First-principles data

Task: estimate the r²SCAN result for S substituting for O in monoclinic hafnium oxide (space group P21/c) (charge 0, on the O site with 3 Hf at 2.04 to 2.14 Å, atom: Hf with 6 O at 2.04 to 2.34 Å and 1 S at 2.37 Å, 2.4 Å from the defect).
Answer: net Bader charge on Hf in the ground state 2.54 e and defect-induced change in the Bader charge on hafnium -0.11 e